{"formula": "Mo1 N2 Zr1", "sg": "P-3m1, trigonal", "case": "at 7.5 GPa", "xc": "PBE+SOC", "density of states within about 0.2 eV of the Fermi level [states/eV per atom]": 0.304}
{"formula": "Co1 Cu2 Ni1", "sg": "Imm2, orthorhombic", "case": "+3% uniaxial strain along [001], other dimensions held", "xc": "PBEsol", "density of states within about 0.2 eV of the Fermi level [states/eV per atom]": 1.104, "mean Fermi velocity [10⁵ m/s]": 2.445, "spin polarisation near the Fermi level [%]": -66.81, "largest spin moment on one atom [μB]": 1.609, "uniaxial stress, positive in tension [GPa]": 8.789}
{"formula": "Te3 V2", "sg": "R-3, rhombohedral", "xc": "LDA", "density of states within about 0.2 eV of the Fermi level [states/eV per atom]": 1.053, "spin polarisation near the Fermi level [%]": 64.83, "largest spin moment on one atom [μB]": 1.868}
{"formula": "Fe5 Pd4 Pt1", "sg": "P4/mmm, tetragonal", "case": "on the lattice of Fe5Co4Pt", "xc": "PBEsol", "density of states within about 0.2 eV of the Fermi level [states/eV per atom]": 1.234, "spin polarisation near the Fermi level [%]": -72.60, "largest spin moment on one atom [μB]": 2.765}
{"formula": "Ca1 Fe2 O6 Zr1", "sg": "R32, rhombohedral", "case": "on the lattice of CaAl2ZrO6", "xc": "PBEsol", "density of states within about 0.2 eV of the Fermi level [states/eV per atom]": 0.564, "spin polarisation near the Fermi level [%]": -47.34, "largest spin moment on one atom [μB]": 2.216}
{"formula": "B2 MgLa", "sg": "Pm-3m", "xc": "r²SCAN+D3(BJ)-ATM", "density of states within about 0.2 eV of the Fermi level [states/eV per atom]": 1.002, "mean Fermi velocity [10⁵ m/s]": 3.665}
{"formula": "Au2 Ga3 Ir2 Si3", "sg": "Pm, monoclinic", "xc": "LDA", "density of states within about 0.2 eV of the Fermi level [states/eV per atom]": 0.241}
{"formula": "delta′-LiAl3", "sg": "Pm-3m, cubic", "case": "+2.25% shear strain between [001] and [110]", "xc": "r²SCAN+D3(BJ)-ATM", "density of states within about 0.2 eV of the Fermi level [states/eV per atom]": 0.291, "mean Fermi velocity [10⁵ m/s]": 12.42, "energy relative to the unstrained cell [meV/atom]": 1.304, "shear stress [GPa]": 1.329}
{"formula": "MnP-type NiSi", "sg": "Pnma, orthorhombic", "case": "-3% biaxial strain in the (001) plane", "xc": "rSCAN", "density of states within about 0.2 eV of the Fermi level [states/eV per atom]": 0.290}
{"formula": "Cu2 Pt1", "sg": "C2/m, monoclinic", "case": "+2% biaxial strain in the (001) plane", "xc": "LDA", "density of states within about 0.2 eV of the Fermi level [states/eV per atom]": 0.407, "energy relative to the unstrained cell [meV/atom]": 9.271, "mean in-plane stress, positive in tension [GPa]": 5.883}
{"formula": "GaSe", "sg": "P63/mmc", "case": "started as wurtzite", "xc": "PBE+D3(BJ)", "density of states within about 0.2 eV of the Fermi level [states/eV per atom]": 0.375, "energy relative to the R3m structure [meV/atom]": 259.1}
{"formula": "C1 N4 Nb4 Ti1", "sg": "R3m, rhombohedral", "xc": "optB86b-vdW", "density of states within about 0.2 eV of the Fermi level [states/eV per atom]": 0.456}
{"formula": "Co2 Ir1 Pd2 Si5", "sg": "P4mm, tetragonal", "xc": "LDA", "density of states within about 0.2 eV of the Fermi level [states/eV per atom]": 0.547}
{"formula": "corundum V2O3", "sg": "R-3c", "case": "-1% biaxial strain in the (10-10) plane", "xc": "PBEsol", "remark": "doubtful", "density of states within about 0.2 eV of the Fermi level [states/eV per atom]": 0.321, "spin polarisation near the Fermi level [%]": 26.44}
{"formula": "Ni2In3", "sg": "P-3m1", "xc": "PBE", "density of states within about 0.2 eV of the Fermi level [states/eV per atom]": 0.330}
{"formula": "PtGe", "sg": "R3m", "case": "on the lattice of SnGe", "xc": "PBEsol", "density of states within about 0.2 eV of the Fermi level [states/eV per atom]": 0.528}
{"formula": "MoH", "sg": "P42/mmc", "case": "on the lattice of TiH", "xc": "rev-vdW-DF2", "density of states within about 0.2 eV of the Fermi level [states/eV per atom]": 0.683, "mean Fermi velocity [10⁵ m/s]": 4.387}
{"formula": "Pt1 Te4 V1", "sg": "P2/m, monoclinic", "case": "-1.5% biaxial strain in the (100) plane", "xc": "LDA", "density of states within about 0.2 eV of the Fermi level [states/eV per atom]": 0.617, "spin polarisation near the Fermi level [%]": 48.61, "largest spin moment on one atom [μB]": 1.553}
{"formula": "Nb4VN5", "sg": "C2/m", "xc": "r2SCAN", "remark": "not the ground state", "density of states within about 0.2 eV of the Fermi level [states/eV per atom]": 0.461, "spin polarisation near the Fermi level [%]": 20.74, "largest spin moment on one atom [μB]": 1.500}
{"formula": "C5 Nb1 Ta4", "sg": "I4/mmm, tetragonal", "case": "+3.6% shear strain between [001] and [110]", "xc": "PW91", "density of states within about 0.2 eV of the Fermi level [states/eV per atom]": 0.324}
{"formula": "C2 Ge1 Si2 Sn1", "sg": "P3m1, trigonal", "xc": "PBEsol", "density of states within about 0.2 eV of the Fermi level [states/eV per atom]": 0.134}
{"formula": "C1 Ge1 Pb1 Sn1", "sg": "R3m, rhombohedral", "xc": "PBEsol", "density of states within about 0.2 eV of the Fermi level [states/eV per atom]": 0.425}
{"formula": "Au1 Pd1 Sn2", "sg": "P-3m1, trigonal", "case": "+2% uniaxial strain along [0001]", "xc": "PBEsol", "density of states within about 0.2 eV of the Fermi level [states/eV per atom]": 0.326, "mean Fermi velocity [10⁵ m/s]": 10.06, "energy relative to the unstrained cell [meV/atom]": 2.544, "uniaxial stress, positive in tension [GPa]": 2.062}
{"formula": "Cu3 Ni1 Ru1", "sg": "I4mm, tetragonal", "xc": "r2SCAN", "density of states within about 0.2 eV of the Fermi level [states/eV per atom]": 0.938}
{"formula": "Ba2 Nb1 O6 Zr1", "sg": "P4/mmm, tetragonal", "case": "-2.4% biaxial strain in the (100) plane, other dimensions held", "xc": "PBEsol", "density of states within about 0.2 eV of the Fermi level [states/eV per atom]": 0.195, "energy relative to the unstrained cell [meV/atom]": 24.27, "mean in-plane stress, positive in tension [GPa]": -11.88}
{"formula": "SnPb2CGe2", "sg": "I-4m2", "xc": "PBEsol", "density of states within about 0.2 eV of the Fermi level [states/eV per atom]": 0.290}
{"formula": "Ni1 Sn1", "sg": "Pnma, orthorhombic", "case": "-1.5% uniaxial strain along [001]", "xc": "BLYP", "density of states within about 0.2 eV of the Fermi level [states/eV per atom]": 0.285}
{"formula": "Ru3Co", "sg": "Pmm2", "xc": "rSCAN", "density of states within about 0.2 eV of the Fermi level [states/eV per atom]": 0.930, "mean Fermi velocity [10⁵ m/s]": 4.117, "spin polarisation near the Fermi level [%]": -1.85, "largest spin moment on one atom [μB]": 1.169}
{"formula": "B2 RuTi", "sg": "Pm-3m", "xc": "LDA", "density of states within about 0.2 eV of the Fermi level [states/eV per atom]": 0.271, "mean Fermi velocity [10⁵ m/s]": 6.799}
{"formula": "Co1 Ni1 Pd2", "sg": "P4/mmm, tetragonal", "case": "+3% biaxial strain in the (110) plane", "xc": "LDA", "density of states within about 0.2 eV of the Fermi level [states/eV per atom]": 1.694, "spin polarisation near the Fermi level [%]": -78.51, "largest spin moment on one atom [μB]": 1.967}
{"formula": "In1 Sb1", "sg": "Pmmn, orthorhombic", "xc": "LDA", "remark": "doubtful", "density of states within about 0.2 eV of the Fermi level [states/eV per atom]": 0.369, "mean Fermi velocity [10⁵ m/s]": 12.27, "energy relative to the zinc blende structure [meV/atom]": 94.24}
{"formula": "TaWCo3Cu", "sg": "R3m", "xc": "PBEsol", "density of states within about 0.2 eV of the Fermi level [states/eV per atom]": 1.294}